crystal; case; functional; remark; transition-state destabilization relative to the clean surface, both energies referenced to the gas (positive = less stable) [eV]
reaction Ru(EtCp)(dmpd)* → Ru(dmpd)* + (EtCp)* on Ru(0001) precovered with 5.0 H per nm²; 1.59 nm² cell, dmpd: 2,4-dimethylpentadienyl; RPBE//rev-vdW-DF2; "the search may have missed a lower arrangement of the layer; DFT didn't follow the whole path; the saddle is mainly another motion than the bond's breaking; the clean surface's value is doubtful"; 0.24
N2H4* + Cl* → NH2NH* + HCl* on Mo(110) predosed to 8.9 Cl per nm²; 1.12 nm² cell; r2SCAN+rVV10//rev-vdW-DF2; "the same calculation in rev-vdW-DF2 missed its lab check on clean surfaces' barriers; the barrier may be too high, as the path starts above the reactants' lowest state; the layer rearranges into a higher form than its reference, and a lower one may exist; it binds differently on the clean surface; the clean surface's value is doubtful"; 1.51
O2(ads) → 2 O(ads) on Cp-covered Rh(111) (1.9 Cp nm⁻²); 1.57 nm² cell; r2SCAN+rVV10//rev-vdW-DF2; "the same calculation in rev-vdW-DF2 missed its lab check on clean surfaces' barriers; the slab's lower magnetic state isn't used; the clean surface's value is doubtful; the clean surface's cell may differ in width"; -0.25